Computed values

| formula | symmetry | system | theory | remark | result |
|---|---|---|---|---|---|
| trigonal Ta2N (tantalum heminitride) | P-31m | carbon interstitial migration, direction of highest diffusivity, parallel to the (001) plane, at equilibrium C replaces one N and pushes it off its site | r²SCAN+rVV10 + harmonic transition-state theory on rescaled r²SCAN geometries and vibrations | not checked against measurements; the lowest interstitial has a host atom off its site, which may take a high barrier to reach; in the undisturbed crystal it would dissolve less, bind to vacancies more strongly and perhaps move faster; reaching this path from the most stable site may cost more | base-10 logarithm of the diffusivity D (m²/s) at 100 °C -50.7; base-10 logarithm of the diffusivity D (m²/s) at 400 °C -31.3; base-10 logarithm of the diffusivity D (m²/s) at 800 °C -22.4; effective activation energy of diffusivity, −kB d(ln D)/d(1/T), at 400 °C 3.21 eV; log10 of the diffusion pre-exponential factor D0 (m²/s) at 400 °C -7.3 |
| OH-terminated α-cristobalite SiO2(101) bearing 4.9 single Si–OH groups per square nanometer | - | surface O atom (bonded to Si, and to Ga of the adsorbate; 0.3 Å below the adsorbate-free surface's top heavy atom) beside the adsorbed product of the step O-GaMe2* + O3 → O-GaMe(OOOMe)* (earlier: GaMe3 binds at O-H and loses Me as CH4), adsorption density 0.61 nm⁻² | r²SCAN+rVV10 | the product may have lower forms | bond length d(O-Si) 1.59 Å; O–Ga(ads) bond length 1.81 Å |
| amorphous Ta3N5 | - | reaction Ta-N + CH3OH → Ta-OCH3 + H-N of one molecule with one Ta-N bond, at one 1.98 Å bond picked for a low transition state, with the attacked Ta bonded to 5 N, and the leaving N to 3 Ta at angles of 95° and 159° to the bond | transition-state theory on r²SCAN+rVV10 | not checked against measurements; a learned potential made the glass; other bonds change too; may be several orders of magnitude too high; the search is unsure in glasses with a metal; includes the molecule's move from another atom, where it may react more easily; the attacked bond doesn't fully break; no tunnelling or back reaction | log10 of the first-order rate constant in s⁻¹ at 25 °C for a molecule adjacent to the bond 5.8 |
| amorphous oxide of In and Ga in the atomic ratio 2:1 | - | O atom (bonded to 2 In and 1 Ga; 2.60 Å from the defect) at an O vacancy holding one H (charge -1; as H on metal; the missing O was bonded to 2 In and 1 Ga; nearest metals Ga at 1.6 Å, In at 1.9 Å, In at 2.4 Å, In at 3.1 Å and Ga at 3.1 Å) | r2SCAN | such values missed their lab check; a learned potential made the glass; metals trap two of the electrons, and in HSE06 such forms are almost never as stable as charge +1; the sign means little, as η is near 1 | C_Q (e²qQ/h) of ¹⁷O -4.03 MHz; asymmetry parameter η of the electric field gradient tensor 1 |
| interstitial Ir atom in Si-rich hydrogenated amorphous silicon nitride (a-SiN:H) containing 13 at.% H | - | charge +3, Fermi level at the gap centre, ⟨lowest-energy site⟩ averaged over the simulation cells | r2SCAN | not checked against measurements; the glass is a bond-switching model | solution energy with respect to elemental bulk Ir 3.71 eV; solution energy with a gas-phase Ir atom as reference -3.40 eV |
| brookite TiO2 with 1 Ti replaced by Ce in a cell of 16 formula units | - | P1, fully optimized at zero pressure | HSE06 on r²SCAN+rVV10 geometries | not checked against measurements; the brookite cell's phonons weren't tested | calculated band gap Eg 3.86 eV |
| vapor-phase conversion of WH2F4 and SiH4 into WH3F3 and SiH3F by exchange of ligands | - | - | ωB97M-V//ωB97X-D3(BJ) | not checked against measurements; a structure keeps a stray imaginary mode | activation enthalpy ΔH‡ at 298 K for the singlet pathway from isolated reactants 12.0 kJ/mol |
| w-aluminium nitride | - | C_N-Ca_Al complex, lowest-energy structure taken separately for each charge | HSE06 | not checked against measurements | relaxation volume of the defect with charge 0 14.5 Å3; slope of the defect formation energy versus biaxial strain in the (001) plane (tensile positive) for charge state 0 -295 meV/%; strain derivative of the defect formation energy for uniaxial stress along [100] (tensile strain positive), charge state 0, minimum over defect orientations -136 meV/%; strain sensitivity of the defect formation energy under [100] uniaxial tensile stress, signed maximum over orientations (q = 0) -89 meV/% |
| AlF3 (aluminium trifluoride) | - | Al primary knock-on atom (PKA), α-AlF3, 6 F neighbours, 176-atom supercell at 0 K, PKA direction [-0.73 1 -0.27 0.68], 43° from the closest bond direction, impact parameter 0.8 Å with the F atom 3.6 Å ahead, single trajectory at E_PKA = 29.7 eV | PBEsol on r²SCAN geometries | not checked against measurements | stored energy E_stored of the displacement damage after structural relaxation 6.22 eV |
| HfZrO4 | Pc | La on Hf's site next to N on O's site, polar orthorhombic phase, Hf and Zr in alternate (001) planes, charge +1, spin 1/2, on the O site with 2 Hf and 2 Zr at a mean 2.19 Å, about C1 symmetry, nucleus: N with 1 O at 1.36 Å, 1 Hf at 2.15 Å, 1 Zr at 2.15 Å and 1 La at 2.64 Å, part of the defect and with the most spin | HSE06 | this charge is never the stable one | ¹⁴N isotropic hyperfine coupling constant 24.2 MHz; axial part b of the ¹⁴N hyperfine interaction (A∥ = a_iso + 2b) 35.4 MHz; ¹⁴N quadrupole coupling constant e²qQ/h -6.23 MHz; ηQ 0.69; atomic spin population (Voronoi partitioning) 0.667 electrons; integrated s spin density inside the atomic PAW sphere 0.017 electrons |
| Si3Ge:V (P-4m2, [V] = 7.5×10²⁰ cm⁻³, 6.25% of Ge sites) | - | atomically ordered alloy, neutral dopants on a regular lattice, r2SCAN cell of the dopant-free crystal, SOC off | TASK on r²SCAN geometries | not checked against measurements | energy of the conduction valley at 0.33 of the way from Γ to Z relative to the band edge in the undoped host 0.254 eV |
| NbAl3 | I4/mmm | dissolved K, rich limits set by the pure elements or spontaneous vacancies, ignoring other compounds | PBEsol on r²SCAN geometries | the same calculation in r2SCAN missed its lab check; this route is in doubt | activation energy for Al-vacancy-mediated diffusion at equilibrium under Nb-rich conditions, referenced to the most stable site 3.26 eV; equilibrium activation energy for diffusion by the Al vacancy mechanism, relative to its most stable site (Al-rich limit) 5.55 eV |
| amorphous ZrO2 on an amorphous Al2O3 substrate | - | O atom (bonded to 4 Zr at 2.11 to 2.36 Å; 2.2 Å from the defect's centre; 5.9 Å into the amorphous ZrO2 from the interface) at an O vacancy (charge +1; spin moment 1 μB; 5.6 Å into the amorphous ZrO2 from the interface) in a stack | HSE06 | one small model of the interface; includes a wider rearrangement of the stack | ground-state IAO charge of O -0.81 e |
| clean Si(100)-p(2×2) (buckled dimers) + 13.5 F/nm² | - | one impact of a neutral 25 eV Ne atom, normal incidence, aimed 0.1 Å from the highest Si atom, on a line passing 1.30 Å from an F 0.8 Å above the top and 1.50 Å from an F 0.6 Å above the top, slab at 0 K | RPBE molecular dynamics | not checked against measurements; one trajectory, not a mean | post-relaxation number of broken bonds between the remaining slab atoms 2; newly formed bond count in the slab among the atoms that remain, after relaxation 3 |
| initially bare α-Al2O3(1-102) slab carrying 4.1 adsorbed HF per nm² | - | simulation cell with a 1.22 nm² cross-section parallel to the surface | r²SCAN+rVV10 | from a provisional projection | mean H-O ICOHP for added hydrogen bonded to 1 O -9.06 eV; mean ICOBI per H–O bond, added H with 1 O neighbors 0.72 |
| isolated Ni_ad on Pt(111) (biaxial tension, ε = 3%) | - | - | PBEsol | not checked against measurements | adatom migration barrier for hopping in the most favourable direction 0.298 eV |
| the gas-phase protolysis SiClI(CH3)2 + HI → SiClI2CH3 + CH4 | - | - | PBE0-D3(BJ)//ωB97X-D3(BJ) | the same calculation in ωB97M-V missed its lab check on activation energies | activation enthalpy ΔH‡ at 298 K for the singlet pathway from isolated reactants 164.3 kJ/mol |
| Zn/Hf co-substituted GaN in the layered hexagonal phase, kept flat, with cation-site fractions of 16.7% and 16.7%, respectively | - | in-plane cell vectors of the wurtzite phase's (0001) plane scaled by -2% biaxial strain, one special quasi-random Ga32Zn8Hf8N48 cell | r²SCAN+rVV10 | - | effective coordination number of gallium 3.1; average bond length of Ga 1.837 Å; effective coordination number of zinc 3.0; average bond length of Zn 1.888 Å; effective coordination number of hafnium 4.1; average bond length of Hf 2.025 Å |
| amorphous oxide of In and Ga in the atomic ratio 1:1 | - | Ga atom (bonded to 4 O; to 5 O without the defect; 2.15 Å from the defect) at an O vacancy holding one H (charge +1; as H on metal; the missing O was bonded to 1 In and 2 Ga; nearest metals Ga at 1.6 Å, In at 2.1 Å, Ga at 2.1 Å, In at 3.5 Å and Ga at 3.7 Å) | r2SCAN | such values missed their lab check; a learned potential made the glass | ⁷¹Ga quadrupole coupling C_Q (eQV_zz/h) -10.5 MHz; asymmetry parameter η of the electric field gradient tensor 0.09 |
| bare GaAs (110) substrate | - | I atom (bonded to Ga of the surface) of reacted SiH2I2 (split into H2ISi (on As) and I (on Ga)), adsorption density 0.74 nm⁻² | r²SCAN ΔSCF on r²SCAN+rVV10 geometries | not checked against measurements; other products may be lower | I 3d5/2 binding energy shift relative to I bonded to Si in gas-phase SiH2I2 -2.73 eV; initial-state contribution to the I 3d5/2 core-level shift relative to I bonded to Si in gas-phase SiH2I2 -0.77 eV; final-state term of ΔBE(I 3d5/2) vs. gas-phase SiH2I2 (reference I bonded to Si) -1.96 eV |
| single Au adatom on bare rutile TiO2(110) | - | - | rev-vdW-DF2 | the same calculation in r2SCAN+rVV10 missed its lab check on barriers; depends on the slab's thickness | adatom migration barrier for hopping in the most favourable direction 0.190 eV |
| rutile TiO2 with 3 P for Ti and 1 Li for Ti in 16 formula units | - | lowest arrangement found, stress-free, space group P1, the ideal rutile cell's axes a ≤ b | PBEsol on r²SCAN+rVV10 geometries | not checked against measurements; the rutile cell can't hold a distortion that may lower it | ⟨Z*aa⟩ of Ti 5.24 e; mean Born charge of titanium in the b direction 5.28 e; mean Z*cc(Ti) 6.67 e; ⟨Z*aa⟩ of Li 1.22 e; mean Born charge of lithium in the b direction 1.32 e; mean Z*cc(Li) 1.35 e |
| the aqueous cleavage of the Sc-N bond of ScCl2(H2O)-NHSc(OH)2(H2O) (a cluster model of ScN) by HCl | - | 3 further explicit waters, etchant at 1 mol/L, its parts already together, a path on which the metal first binds the new group | ωB97M-V/SMD//B3LYP-D4 | this method missed its lab check; includes the metal's uptake of water; the metal may hold too few waters; forms with a further bridge, which can be much lower, were left out | free energy of the pre-reaction complex with respect to the isolated reactants at 25 °C -129.8 kJ/mol; activation free energy from the separated reactants to the first transition state (Sc–Cl bond formation) at 25 °C -103.8 kJ/mol; ΔG(INT) relative to isolated reactants (bond unbroken, new metal-bound group other than H₂O, T = 25 °C) -151.2 kJ/mol; Gibbs free energy ΔG at 25 °C of the second transition state, in which the Sc–N bond breaks and H is transferred, referenced to infinitely separated reactants -79.8 kJ/mol; ΔGPC relative to isolated reactants (T = 25 °C) -186.5 kJ/mol |
| Ni-doped Σ3 (110) twist grain boundary of bcc Mo | - | 1.19 solutes per nm² of boundary | PBEsol | the same calculation in r2SCAN missed its lab check | impurity segregation energy at its preferred segregation site, relative to its preferred site in bulk molybdenum (negative if bound) -0.38 eV |
| surface reaction Rh(cyclo[C(CHCH3)CHCHCHCH])(cod)(ads) → Rh(cod)(ads) + cyclo[C(CHCH3)CHCHCHCH](ads) on Rh(211) | - | cod: 1,5-cyclooctadiene | harmonic transition-state theory on rev-vdW-DF2 | this method missed its lab check on barriers | log10 of the reverse rate coefficient in s⁻¹ per surface site at 300 °C, for unit coverages of the reacting species 2.0 |
| bare (110)-oriented tungsten surface | - | C atom (bonded to 3 H and C; 4.2 Å above the adsorbate-free surface's top heavy atom) of intact adsorbed ZnEt2, adsorption density 0.88 nm⁻² | r²SCAN on r²SCAN+rVV10 geometries | at best metastable, as a reacted form is lower; a charge-transfer final state, so the main line may lie higher | net Bader charge of the core-ionized carbon atom, core-hole charge included -1.09 e; ΔN_Bader of the adsorbate (core-hole state minus ground state, overestimates charge transfer) 0.51 |
| wurtzite GaN with Ca on 8.33% of the cation sites and Ti on 8.33% of the cation sites | - | (0001) film at 0% biaxial strain, one quasi-random Ga40Ca4Ti4N48 cell | r²SCAN+rVV10 | - | average Z*_Born(Ga) for directions perpendicular to c 2.69 e; mean Z*zz of Ga (z ∥ c) 2.81 e; average Z*_Born(Ca) for directions perpendicular to c 2.18 e; mean Z*zz of Ca (z ∥ c) 2.43 e; average Z*_Born(Ti) for directions perpendicular to c 3.55 e; mean Z*zz of Ti (z ∥ c) 4.04 e |
| InGaZnO4 in the amorphous state | - | O atom (bonded to 2 In and 1 Ga; to 3 In and 1 Ga without the defect; 3.57 Å from the defect) at interstitial H (charge +1; as a hydroxyl; nearest metals Ga at 2.3 Å, In at 2.5 Å, Zn at 2.5 Å, In at 2.8 Å and In at 3.4 Å) | r2SCAN | such values missed their lab check; a learned potential made the glass; includes a lasting rearrangement of the glass | C_Q (e²qQ/h) of ¹⁷O 3.47 MHz; asymmetry parameter η of the electric field gradient tensor 0.74 |
| amorphous Ta2O5 with 4.7 OH per nm² | - | C atom (in C9H24N3Zr; bonded to 3 H and N; one of 3 alike) of the adsorbed product of the step O-H* + Zr(NEtMe)4 → O-Zr(NEtMe)3* + HNEtMe, coverage 0.79 per nm² | PBEsol ΔSCF on r²SCAN+rVV10 geometries | its lab check passed, but had no case like this; one small patch, and a learned potential made the glass; the surface is metastable, as it has a lower form; the product may have lower forms | C 1s binding energy (referenced to the vacuum level of the adsorbate-free surface, calibrated to one measured line) 290.18 eV |
| Be-doped wurtzite ZnO with Be on 8.33% of cation sites | - | (0001)-oriented film at +3% biaxial strain, single Zn44Be4O48 special quasirandom structure, monodomain | r2SCAN | not checked against measurements | elastic stiffness coefficient c11 (Voigt notation) 204 GPa; elastic stiffness coefficient c12 (Voigt notation) 108 GPa; elastic stiffness coefficient c13 (Voigt notation) 103 GPa; elastic stiffness coefficient c33 (Voigt notation) 174 GPa; elastic stiffness coefficient c44 (Voigt notation) 49 GPa |
| zinc-blende gallium monophosphide | - | point defect Y_Ga, charge-neutral | HSE06 (partly with r²SCAN force constants) + T-matrix | not checked against measurements; from a small supercell, whose images affect the defect strongly | lowest resonant phonon-scattering frequency, sharp or broad, from the scattering phase shifts 1.9 THz |
| adsorbate-free ZrN(100) | - | etch step *NH + HF(g) → F (on 1 Zr) + *NH-H (HF splitting its H-F bond; once the site has reacted with 1 HF), simulation cell with a 1.36 nm² cross-section parallel to the surface | rev-vdW-DF2//r²SCAN+rVV10 | not checked against measurements; a barrierless path may exist | intrinsic barrier from the adsorbed state 0.94 eV; transition state energy with respect to the separated reactants -0.25 eV; barrier height for the reverse reaction 1.63 eV |